According to r²SCAN, a (10-14) slab of rhombohedral AlF3 (outermost layer F, subsurface AlF) has a surface energy γ of 1.17 J/m^2.